The reaction H2(g) + Cl* → H* + HCl(g) (exchange with a surface group; the molecule's H atom bonds to the surface group's Cl atom, and the rest of the molecule stays on the surface) at a surface Ga atom on otherwise clean c(4×4)α-reconstructed GaAs(001) (H on a neighbouring As, middle dimer of its block, 1.28 nm² cell) was studied in HSE06-D3(BJ)//r2SCAN+rVV10 (remark: not checked against measurements), where its precursor-state adsorption energy before reaction (negative = bound) equals -0.11 eV, its energy change on going from the separated reactants to the separated products equals 1.03 eV, its product-complex energy relative to the separated reactants (products adsorbed, not yet desorbed) equals 0.82 eV and its desorption energy of the gaseous product equals 0.21 eV. the reaction CO* → C* + O* on Mo(110) precovered with 10.7 F per nm² (1.12 nm² cell) was studied in harmonic transition-state theory on rev-vdW-DF2 (remark: this method missed its lab check on clean surfaces' barriers; the layer has a lower arrangement that the search missed; any barrier to entering the layer is left out), where its log₁₀ of the reaction probability per gas-surface collision at 300 °C, without blocking by the layer equals -0.3. Within HSE06 ΔSCF on r2SCAN+rVV10 geometries, an O atom (bonded to C and Ti, and to Mg of the surface; one of 4 alike) of intact adsorbed Ti(OiPr)4 on bare MgO(100) (coverage 0.57 per nm²) (remark: not checked against measurements) is found to have an O 1s core-level shift (CLS) vs. O bonded to C and Ti in gas-phase Ti(OiPr)4 of -0.90 eV. Within r2SCAN ΔSCF on r2SCAN+rVV10 geometries, an N atom (in C6H16HfN2; bonded to 2 C and Hf) of the adsorbed product of the step O-H* + O-Hf(NEtMe)3* → (O)2Hf(NEtMe)2* + HNEtMe (earlier: Hf(NEtMe)4 binds at O-H and loses NEtMe as HNEtMe) on HfO2(-111) (monoclinic, hydroxylated, 2.3 terminal OH nm⁻² + 2.3 bridging OH nm⁻²) (at a coverage of 0.76/nm²) (remark: not checked against measurements; the product may have lower forms) is found to have a N 1s core-electron binding energy (CEBE) relative to that of N with 2 C and one Hf as bonded neighbors in the free TEMAH molecule of -0.13 eV. the reaction SiH2I2* → SiHI2* + H* on Si-terminated PtSi(011) (axes b < a < c) precovered with 3.8 CH2CHCH2 per nm² (slab area 1.58 × 10⁻¹⁴ cm² per cell) was studied in rev-vdW-DF2 (remark: this method missed its lab check on clean surfaces' barriers; the barrier may be too high, as the path starts above the reactants' lowest state; the layer rearranges into a higher form than its reference, and a lower one may exist; it binds differently on the clean surface), where its ETS(covered) − ETS(clean), both relative to the gas phase equals 0.75 eV. The band of the bend of OH bonded to Si (mixed with the twist of CH2 bonded to C and N; the highest in wavenumber of 3 such; one mode per cell) at the reacting site after the step O-H* + SiMe3(NC4H8) → O-SiMe2(NC4H8)* + CH4 on amorphous SiO2 surface model (OH coverage = 4.1 nm⁻²) (computational cell 1.5 nm² in area) was studied in r2SCAN+rVV10 (remark: not checked against measurements; one small patch, and a learned potential made the glass; the product may have lower forms), where its IR band intensity per simulation cell (electric field along the surface normal) equals 37 km/mol. interstitial O in amorphous In-Ga oxide (In:Ga = 2:1) (mean over sites) was studied in DD-PBE0 (remark: a learned potential made the glass; not checked against measurements; it may sooner change its charge at most sites; a lower hop is often missed), where its lowest single-hop barrier (charge 0, the O-O bond passes to another pair of O) equals 1.42 eV. Within a mean-field microkinetic model on optB88-vdW//rev-vdW-DF2 (worse than guessing on published processes), thermal ALD of NiSi on Ni/Si-terminated NiSi(010) (axes b < a < c) from Ni(dmap)2, then SiCl4, then H2 (doses: 10 Pa for 2 s then 100 Pa for 10 s then 100 Pa for 10 s, with 5 s purges, dmap: 1-dimethylamino-2-propoxide) (remark: this model missed its lab check; growth from the precursor alone may be false; the precursor already loosens a ligand as it lands; the model has no sink for the precursor's carbon, so any that stays limits growth; saturation is unsure, as dense layers rebuild the surface; no growth of NiSi, with solid SiO2 favoured; that may be false, as this functional puts deposition too far uphill) is found to have a net Ni gain per ALD cycle at a substrate temperature of 100 °C of 0.014 atoms/nm² and a net Si gain per ALD cycle at a substrate temperature of 100 °C of 0.00 atoms/nm².